Simulation summary

formula  space group  case  method  result
HfSSe  -  freestanding sheet, uniaxial strain of +1.6% parallel to the shortest primitive vector  LDA  energy relative to the unstrained cell 1.903 meV/atom; uniaxial stress, positive in tension 1.200 N/m
orthorhombic SrTiSi₂  Pmc2₁, no. 26  -  PBE  lowest optical phonon at the zone centre (negative if imaginary) 79.87 cm⁻¹